PbZrF6 (lead hexafluorozirconate) (space group Cmme), (110) surface plane, film thickness 12.5 Å | HSE06 | electron affinity (EA) 2.8 eV
magnesium yttrium sulfide (MgY2S3) (space group I4/mmm), (001) surface plane, film thickness 8.2 Å | r2SCAN+SOC (remark: doubtful: it includes the strain energy of another functional's geometry) | γ_surf 1.0 J/m²
Ba2LaTaO6 (space group R-3), Sr substituting for La, 1 in 4 | HSE06 (remark: doubtful: it includes the strain energy of another functional's geometry) | ΔE_sub 4.8 eV
La4RuCuAu2 (space group Pmm2) | vdW-DF-cx (remark: doubtful: it includes the strain energy of another functional's geometry) | mixing enthalpy with respect to Pmm2 La4RuCu3 and Pmm2 La4RuAu3 7.410 meV per atom
yttrium rhodium aluminum germanide (Y2RhAl4Ge2) (space group I4/mmm), (001) surface plane, film thickness 9.8 Å | r2SCAN (remark: doubtful) | work function 2.6 eV
Mg2YPd4Al intermetallic (space group R-3m), (11-20) surface plane, film thickness 4.5 Å | HSE06 (remark: doubtful: it includes the strain energy of another functional's geometry) | γ_surf 1.1 J/m²
Li2SeI6 (space group R-3), 2D sheet, number of layers: 2 | rVV10 | energy of cleavage 0.3 J/m²
Se2S (space group P21), neutral Se vacancy (site 2 of 2), 48-atom cell, S-rich | r2SCAN+D4+SOC (remark: doubtful: it includes the strain energy of another functional's geometry) | formation enthalpy 1.5 eV
Ru4Al (space group I4/m) | PBEsol | calculated VBM–CBM gap 0.0 eV
Ba4SbBiO (space group I4mm) | HSE06 | calculated VBM–CBM gap 1.2 eV
Hf6VCN6 (space group I4/mmm) | PBEsol+DMFT | largest persistent d-electron local moment in the paramagnet 0.600 μ_B | instantaneous d-shell moment (maximum over sites) 1.866 μ_B
Cu3NiTe2Se2 (space group Cmm2) | TM | formation energy from the elements 0.0 eV atom⁻¹
Pd2In3 intermetallic (space group P-3m1), Ir incorporated on the Pd sublattice (IrPd), 1/12 substitution | HSE06 | density of states within about 0.4 eV of the Fermi energy 0.273 states/eV per atom
Pd2ZnIn2 (space group P4/mbm), (100) surface, 6.9 Å film | r2SCAN | avg. NN distance rNN 2.648 Å | slab thickness d between the centres of the outermost atoms 5.742 Å | shortest interatomic distance 2.554 Å
NiCu3Al2 intermetallic (space group P3m1), Zn incorporated on the Al sublattice (ZnAl) (site 1 of 4), 25% Zn-doped | r2SCAN | spin polarization ratio near the Fermi energy -14.57 % | maximum site-projected spin moment 0.431 μ_B
aluminum indium gallium nitride (Al2InGaN4) (space group I-4) | r2SCAN | bulk modulus B 188 GPa